Calculated properties

Calculations on Ta3Nb4 (I4/mmm, #139) with hybrid DFT (HSE06) (remark: without LO-TO splitting) yield a highest-frequency Γ mode without LO–TO splitting of 201 cm⁻¹. With DFT (r2SCAN), we obtain for ordered Zn0.5Hg0.5GeO3 (R3, #146) (remark: without LO-TO splitting) a highest-frequency Γ mode without LO–TO splitting of 733 cm⁻¹.